DFT results

| Formula | Symmetry | Case | Functional | Surface energy [J/m2] |
|---|---|---|---|---|
| Zr2TiAg | P4/mmm | (100) surface, ending in half a plane of TiAg over 2 Zr | r²SCAN | 1.8 |